Calculations on trigonal CsSc3(SeO3)2F6 (P-3m1) with r2SCAN shifted to the HSE06 gap yield a refractive index at long wavelengths of 1.64, an electronic permittivity of 2.68, a refractive index at 589 nm of 1.66, a birefringence at long wavelengths of 0.114, a birefringence at 589 nm of 0.124 and a Abbe number of 47. Calculations on triclinic Li6Zn3(BO3)4 (P-1) with r2SCAN shifted to the HSE06 gap yield a refractive index at long wavelengths of 1.62, an electronic permittivity of 2.62, a refractive index at 589 nm of 1.63, a birefringence at long wavelengths of 0.067, a birefringence at 589 nm of 0.070 and a Abbe number of 63. Calculations on tetragonal Cs2AuBr (P4/mmm) with r2SCAN+rVV10 shifted to the HSE06 gap yield a refractive index at long wavelengths of 2.09, an electronic permittivity of 4.37, a refractive index at 589 nm of 2.24, a birefringence at long wavelengths of 0.046, a birefringence at 589 nm of 0.098 and a Abbe number of 8.6. With r2SCAN+rVV10 shifted to the HSE06 gap, we obtain for Sr2NI (P63/mmc) a refractive index at long wavelengths of 2.21, an electronic permittivity of 4.89, a refractive index at 589 nm of 2.34, a birefringence at long wavelengths of 0.058, a birefringence at 589 nm of 0.071 and a Abbe number of 11. Calculations on BaEu2ZnO5 (Pnma) with r2SCAN shifted to the HSE06 gap yield a refractive index at long wavelengths of 2.07, an electronic permittivity of 4.30, a refractive index at 589 nm of 2.17, a birefringence at long wavelengths of 0.050, a birefringence at 589 nm of 0.071 and a Abbe number of 10. Calculations on orthorhombic PbHoCuSe3 (Pnma) with r2SCAN shifted to the HSE06 gap yield a refractive index at long wavelengths of 3.06, an electronic permittivity of 9.35, a refractive index at 589 nm of 3.54, a birefringence at long wavelengths of 0.103, a birefringence at 589 nm of 0.217 and an onset of direct absorption at 1 per μm of 2.20 eV. With r2SCAN+rVV10 shifted to the HSE06 gap, we obtain for triclinic C34H20F4O2 (P-1) a refractive index at long wavelengths of 2.23, an electronic permittivity of 4.99, a refractive index at 589 nm of 2.09, a birefringence at long wavelengths of 1.314, a birefringence at 589 nm of 0.526 and an onset of direct absorption at 1 per μm of 1.59 eV. With r2SCAN+rVV10 shifted to the HSE06 gap, we obtain for triclinic C8H12F6N3P (P-1) a refractive index at long wavelengths of 1.55, an electronic permittivity of 2.42, a refractive index at 589 nm of 1.57, a birefringence at long wavelengths of 0.092, a birefringence at 589 nm of 0.099 and a Abbe number of 52. With r2SCAN shifted to the HSE06 gap, we obtain for Ra2InO3F (P4/nmm) a refractive index at long wavelengths of 1.90, an electronic permittivity of 3.61, a refractive index at 589 nm of 1.94, a birefringence at long wavelengths of 0.011, a birefringence at 589 nm of 0.015 and a Abbe number of 31. Calculations on Sm2(CN2)3 (C2/m) with r2SCAN shifted to the HSE06 gap yield a refractive index at long wavelengths of 2.07, an electronic permittivity of 4.30, a refractive index at 589 nm of 2.14, a birefringence at long wavelengths of 0.745, a birefringence at 589 nm of 0.832 and a Abbe number of 22. With r2SCAN+rVV10 shifted to the HSE06 gap, we obtain for monoclinic CaSnCl4 (C2/m) a refractive index at long wavelengths of 1.93, an electronic permittivity of 3.71, a refractive index at 589 nm of 1.99, a birefringence at long wavelengths of 0.110, a birefringence at 589 nm of 0.119 and a Abbe number of 20. With r2SCAN shifted to the HSE06 gap, we obtain for orthorhombic K2SbCl3F2 (P2_12_12_1) a refractive index at long wavelengths of 1.72, an electronic permittivity of 2.95, a refractive index at 589 nm of 1.76, a birefringence at long wavelengths of 0.099, a birefringence at 589 nm of 0.114 and a Abbe number of 26. With r2SCAN+U+rVV10 shifted to the HSE06 gap, we obtain for CsTlMnBr4 (P21/m) a refractive index at long wavelengths of 1.89, an electronic permittivity of 3.58, a refractive index at 589 nm of 1.95, a birefringence at long wavelengths of 0.061, a birefringence at 589 nm of 0.069 and a Abbe number of 23. Calculations on ZnUSbO6 (P-31c) with r2SCAN+U shifted to the HSE06 gap yield a refractive index at long wavelengths of 2.06, an electronic permittivity of 4.26, a refractive index at 589 nm of 2.11, a birefringence at long wavelengths of 0.000, a birefringence at 589 nm of 0.003 and a Abbe number of 29. Calculations on monoclinic In2P2S6 (Pc) with r2SCAN+rVV10 shifted to the HSE06 gap yield a refractive index at long wavelengths of 2.70, an electronic permittivity of 7.27, a refractive index at 589 nm of 2.78, a birefringence at long wavelengths of 0.189, a birefringence at 589 nm of 0.333 and an onset of direct absorption at 1 per μm of 1.43 eV. With r2SCAN+rVV10 shifted to the HSE06 gap, we obtain for rhombohedral Bi2TeS2 (R-3m) a refractive index at long wavelengths of 4.01, an electronic permittivity of 16.1, a refractive index at 589 nm of 6.27, a birefringence at long wavelengths of 0.253, a birefringence at 589 nm of 1.272 and an onset of direct absorption at 1 per μm of 1.83 eV.